DFT results

As measured, unstrained MgSiP2 (chalcopyrite, I-42d) has a band gap of 2.03 eV (298 K, pseudodirect, E perpendicular to c, photoconductivity). With HSE06, we obtain for chalcopyrite magnesium silicon phosphide in I-42d (+3% uniaxial strain along [100]) a calculated band-gap energy of 1.9 eV.

Calculations on Zn2CdHgS3Se in Amm2 (+2.25% biaxial strain in the (100) plane) with HSE06 yield a volume per atom of 24 Å³/atom.

Calculations on LaSe2Cl2 in C2/m with r²SCAN+D3(BJ) yield an average nearest-neighbor distance around La (CN = 8) of 3.007 Å.

In experiments on unstrained PtS (tetragonal, B17, P42/mmc), the optical gap is 0.8 eV (polycrystal). With HSE06, we obtain for platinum monosulfide (PtS) in P42/mmc (+1.5% shear strain between [110] and [001]) a calculated direct gap Eg,dir of 1.763 eV.

With MACE-MPA-0+D3(BJ) (machine-learned potential), we obtain for copper metavanadate (CuV2O6) in P-1 (-1% uniaxial strain along [001]) an E(ε) − E(0) of 0.229 meV per atom and a uniaxial stress (+ tensile, − compressive) of -0.625 GPa.

With PBE0, we obtain for Na2PbGeS4 in I-42m an elastic constant C11 of 57.02 GPa, an elastic constant C12 of 10.21 GPa, an elastic constant C13 of 18.90 GPa, an elastic constant C33 of 68.11 GPa, an elastic constant C44 of 5.55 GPa and a largest normal-mode wavenumber at the simulation cell's Brillouin-zone center of 390.0 cm^-1.

Calculations on Y2TiAlC in P4/mmm with PET-OMAD-S (machine-learned potential) yield a ΔEf of -0.4 eV atom⁻¹.

Calculations on Li2TiTeO6 in Fm-3m with mBEEF yield an electron effective mass of 0.43 m_0.

With MACE-MPA-0 (machine-learned potential), we obtain for NbAuAl2 in P4/mmm a ΔEf of -0.3 eV atom⁻¹.

With rVV10, we obtain for H4SnNCl3 in R3 (at 1.5 GPa) a volume per atom of 18 Å³/atom.

With r²SCAN, we obtain for Ti6ZrMoC4 in R3m an average DOS within approximately ±0.4 eV of the Fermi level of 0.646 states/eV per atom.

Calculations on Rb3La3S3Te2Se in Cm (on the lattice of K3La3S3Te2Se) with PBEsol yield a frequency of the lowest Γ-point optical mode (negative values denote imaginary frequencies) of 59.25 cm^-1, a mean high-frequency relative permittivity of 5.730 and an isotropically averaged refractive index n(λ → ∞) of 2.394.